First-principles data

| Compound | Space group | System | Theory | Effective mass of electrons [m₀] |
|---|---|---|---|---|
| monoclinic ordered Pb$_4$CdS$_{2.5}$Te$_{2.5}$ | Cm, monoclinic | -1% uniaxial strain along [100] | r2SCAN meta-GGA | 0.27 |
| tetragonal ordered Ba$_{0.5}$Sr$_{0.5}$TiO$_3$ | P4/mmm, tetragonal | -1% uniaxial strain along [001] | GGA-PBEsol | 0.56 |
| BaSrZrSnO6 | F-43m | - | LAK | 0.46 |
| hexagonal ordered GaSe$_{0.5}$S$_{0.5}$ | P-6m2, hexagonal | +2% uniaxial strain along [1-100], other dimensions held | PBE+D3(BJ) | 0.15 |